crystal & symmetry & method & bulk modulus [GPa] & expt. \\
\hline
cubic Sr$_6$ZrO$_8$ & Fm-3m & rigid-ion Morse (force field) & 71 & - \\
Mn3Co & Fm-3m & MEAM (force field) & 156 & - \\
cubic Fe$_7$InCN & F-43m & r²SCAN & 183 & - \\
Co2C & Pnnm & PBEsol & 289 & - \\
orthorhombic ordered HgS$_{0.25}$Se$_{0.75}$ & Amm2 & MACE-MPA-0 (machine-learned potential) & 41 & - \\
monoclinic FePt$_2$Ni & C2/m & r²SCAN & 231 & - \\
Co2NiAg & P4mm & MACE-MPA-0 (machine-learned potential) & 150 & - \\
monoclinic Mg$_2$Pd$_5$Ag$_5$ & C2/m & SevenNet-l3i5 (machine-learned potential) & 105 & - \\
orthorhombic WSe$_3$ (tungsten triselenide) & Cmcm & rVV10 & 34 & - \\
hexagonal U$_2$Co$_3$Ge & P6$_3$/mmc & SevenNet-0 (machine-learned potential) & 171 & - \\
trigonal Sc$_3$AsS$_2$ & P-3m1 & PBEsol & 102 & - \\
monoclinic ordered Sr$_{1.5}$Ca$_{0.5}$GeS$_4$ & C2 & PET-OMat-S (machine-learned potential) & 41 & - \\
MgPd6Ag5 & Cmmm & PBEsol & 148 & - \\
SrPd4Ag & F-43m & HSE12s & 97 & - \\
CoPdZrSi2 & F222 & r²SCAN & 185 & - \\
rhombohedral AuCuSn$_2$ & R-3 & PET-MAD-S 1.6 (machine-learned potential) & 82 & - \\
monoclinic TaTi$_3$Mo$_5$ & Cm & EAM (force field) & 190 & - \\
Rh5Co & P-3m1 & PBEsol & 280 & - \\
monoclinic ordered K$_2$PdTe$_{1.5}$Se$_{0.5}$ & Cm & PBEsol & 25 & - \\
monoclinic TiGa$_2$F$_8$ & C2/m & PBEsol & 52 & - \\
C & Fd-3m & GFN1-xTB (tight binding) & 530 & bulk modulus = 443 GPa (diamond) \\
orthorhombic Zr$_2$TiPt$_4$Si$_4$ & Immm & PBEsol & 198 & - \\
Co7Ge3 & C2/m & PBEsol & 218 & - \\
monoclinic In$_2$SeS$_4$ & C2/m & SevenNet-l3i5+D3(BJ) (machine-learned potential) & 19 & - \\